{"formula": "one NO molecule on free-standing monolayer h-BN with a six-atom hole (one ring) whose 6 rim atoms each carry one H", "xc": "HSE06-D3(BJ) on r2SCAN+rVV10 geometries", "remark": "r2SCAN+rVV10 missed its lab check on the few such cases measured; bonds of the sheet break open; the molecule pulls one of the sheet's atoms from its place; one such state, which may not be the lowest", "energy relative to the free gas (dissociated and chemisorbed) [eV]": -1.43}